Cobalt incorporated on the titanium sublattice (Co_Ti) in tetragonal SrTiO3 (charge 0, spin 1/2, about C1 symmetry, nucleus: Sr with 12 O at 2.68 to 2.83 Å, 3.33 Å from the atom with the most spin) was studied in r²SCAN on HSE06 geometries (remark: some of the distortion may be the host's own; the isotropic part lacks core polarization), where its isotropic hyperfine interaction constant A_iso for ⁸⁷Sr equals -1.76 MHz and its ⁸⁷Sr anisotropic hyperfine coupling b (A∥ = a + 2b) equals -0.38 MHz.